1. Si(110), H-capped at every top Si atom, with F in place of 7.2 H per nm², removal of one surface atom as SiF4(g), A = 1.25 nm² per surface cell: rev-vdW-DF2//r2SCAN+rVV10 (remark: not checked against measurements; an upper bound) removal energy of the most easily removed site found, with surface species providing any ligands 2.84 eV
2. clean copper (111) surface, tricarbonyl(trimethylenemethane)ruthenium adsorbed on a full inhibitor layer of methanesulfonic acid (bound by MeSO3H → CH3SO3* + ½ H2; 5.4 per nm²), 1.48 nm² surface unit cell, gas-phase pressure of 10 Pa: transition-state theory on optB88-vdW//r2SCAN+rVV10 (remark: not checked against measurements; the reference layer relaxed to a lower form; with estimated vibrations) log10 of the equilibrium site occupancy (fraction of sites) by the intact molecule at 250 °C, neglecting reactions -8.7